- intermediate in the aqueous cleavage of the Ge-O bond of GeH2(GeH3)-OH (a cluster model of germanium) by H2O2 (keeping its O-O bond), 3 further explicit waters, etchant at 1 mol/L, associative path; at this point: adduct: ωB97M-V/SMD//B3LYP-D4 Ge-O Wiberg bond order (bond to the leaving group) 0.48, intrinsic atomic orbital charge on the central Ge 0.68 e, intrinsic atomic orbital charge on the leaving O -0.90 e